formula & symmetry & functional & result \\
\hline
AuSe$_{2}$O$_{5}$ & #15 & r2SCAN+rVV10 & rms displacement of O along the a axis at 298 K 0.123 Å; rms vibrational amplitude of O in the b direction at 298 K 0.126 Å; root-mean-square displacement of oxygen along the c axis at 298 K 0.135 Å \\
AgBSe$_{2}$ & #122 & DFT (r2SCAN) & ΔE$_{f}$ -0.1 eV per atom \\